Simulation summary

formula, space group, case, functional, remark, result
m-lanthanum vanadate, -, "temperature: 900, bands: hse06, carriers: electrons, doping: 19", "AMSET without the carriers' screening of phonons (r2SCAN's bands fitted to HSE06's, with spin-orbit coupling)", -, "AMSET thermopower at n = 10¹⁹ cm⁻³ and T = 900 K -622 μV/K; AMSET power factor at 900 K and optimal electron doping 0.7 μW/(cm K²); peak n-type thermoelectric power factor S²σ at 900 K along the most favorable axis, from AMSET 0.8 μW/(cm K²); n-type power factor anisotropy at 900 K (AMSET, best-axis peak over worst-axis value at the same doping) 1.6; maximum figure of merit zT under electron doping at 900 K using an assumed lattice thermal conductivity 0.06"
ScHf4N5, R-3m, -, r²SCAN, -, net spin moment 0.00 μB per atom
skutterudite Ir₂Sn₃S₃, -, "(101̄1) face, differently terminated", r²SCAN, may be polar, surface energy per unit area 1.01 J m⁻²
AlBa₅I₄, I4/m, -, G0W0@r2SCAN, -, inelastic lifetime τ of 2 eV electrons in the G0W0 approximation 2.59 fs; hot-electron inelastic mean free path at 2 eV calculated with G0W0 0.8 nm; hot-electron inelastic mean free path at 5 eV calculated with G0W0 0.3 nm
Ni₅Na₄O₁₀, P1̄, -, r2SCAN+U, -, "phonon mean free path at 50% cumulative lattice thermal conductivity at 300 K (BTE, r2SCAN+U) 24.4 nm; four-phonon scattering fraction for heat-carrying modes at 300 K from the Boltzmann transport equation with r2SCAN+U 4.1 %"
Hf2Zr3Ge4, P21/c, -, r²SCAN, -, K0 134 GPa
CoV, Fd3̄m, -, r²SCAN, -, shear modulus G 104 GPa; elastic modulus 264 GPa
InCu₄Lu, F4̄3m, (1 1 0) face, r²SCAN, -, surface energy per unit area 1.63 J m⁻²